First-principles data

r2SCAN-D4//ωB97X-D3(BJ) gives the Cr(CO)₃(N₂)⁺ + CO + 2e⁻ channel in electron ionization of gas-phase Cr(CO)₄(N₂) a thermochemical onset at 0 K of 9.17 eV.
LAK on r2SCAN geometries predicts that an H atom (neighbours In at 1.82 Å (which has 3 O); nearest O at 2.70 and 2.77 Å) at an O vacancy with one H 2.5 Å away (charge -1; as H on metal; the missing O was bonded to 4 In; the metals nearest to the vacant site are In at 1.9 Å, In at 2.0 Å, In at 2.5 Å, In at 2.7 Å and Ga at 3.6 Å) in InGaZnO₄ (amorphous, low density, 5.53 g/cm³) (remark: such values missed their lab check, which had only other elements; a learned potential made the glass; metals trap two of the electrons, and in HSE06 such forms are almost never as stable as charge +1; includes a lasting rearrangement of the glass) has a ²H NMR quadrupolar coupling parameter C_Q of 0.047 MHz and a ηQ of 0.09.
ωB97M-V/C-PCM//B3LYP-D4 with no outer waters and a literature proton hydration energy gives [Sn(C₆H₄O₂)(OH)₂(H₂O)₂] = [Sn(C₆H₄O₂)(OH)₃(H₂O)]⁻ + H⁺ in aqueous solution (ligand, in any protonation state: catecholate) (remark: the same calculation in ωB97M-V/SMD missed its lab check) a negative base-10 logarithm of the acid dissociation constant at 25 °C of 0.3.
r²SCAN gives diffusion of the pair of substitutional As and a vacancy on Si sites along the (114)[1-10] symmetric tilt grain boundary in C11b MoSi2 (remark: not checked against measurements) a migration activation energy Ea,m parallel to [1-10] of 2.26 eV, a migration activation energy Ea,m parallel to [22-1] of 3.24 eV, a migration barrier along the easiest direction, referenced to bulk of 1.35 eV and a migration barrier in the easiest direction minus the bulk's, plus the segregation energy of -1.01 eV.
HSE06 on r2SCAN geometries gives an In atom (neighbours O at 2.16, 2.17, 2.18, 2.20, 2.22 and 2.28 Å; nearest metal Ga at 3.24 Å; 5.4 Å from the defect) at an O vacancy holding one H (charge 0; as H on metal; the missing O was bonded to 2 In and 2 Ga; nearest metals Ga at 2.0 Å, Ga at 2.0 Å, In at 2.5 Å, In at 2.5 Å and In at 3.5 Å) in amorphous oxide with a metal composition of In:Ga:Zn = 2:3:1 (remark: a learned potential made the glass; this form is never the stable one in HSE06) an integrated s spin density within the atom's PAW sphere of 0.003 electrons, an α minus β p-electron population in the atom's PAW sphere of 0.002 electrons and a l = 2 spin population in the atom's PAW augmentation sphere of 0.001 electrons.
r²SCAN predicts that yttrium-doped wurtzite AlN (16.7% of cation sites) with dopants only in alternate basal planes (zero stress, Al₄₀Y₈N₄₈ supercell, homogeneous polarization switching via the layered hexagonal phase) (remark: not checked against measurements) has a ΔEsw (switching barrier) of 272.0 meV per formula unit and an end-point energy difference of the switching path (final minus initial) at fixed dopant arrangement of -0.1 meV per formula unit.
r²SCAN predicts that Ru diffusion along the coincidence interface of Cu(111) with Ru(0001) (CSL-type match of 13:12 surface cells, in-plane rotation 16.1°, Ru strain -2.7% and -2.7%) (remark: this method missed its lab check; an idealized interface) has a segregation energy referenced to the solute's lowest-energy site in bulk Cu (negative values favor segregation) of -0.41 eV.
DD-r2SCAN predicts that the S–vacancy complex (S_O–V_O) in beta-gallium sesquioxide (O sites: CN = 3 to Ga, d_avg = 1.91 Å, and CN = 3 to Ga, d_avg = 1.91 Å, M = 1 μB (q = +1), 0 μB (q = 0), metastable at q = 0) (remark: one charge is never the lowest (negative U); the host also self-traps holes; such values missed their lab check) has a vertical emission energy for radiative capture of a hole by the defect in charge state 0 of 1.93 eV and a vertical absorption energy for exciting a valence band electron to the defect at charge +1 of 5.13 eV.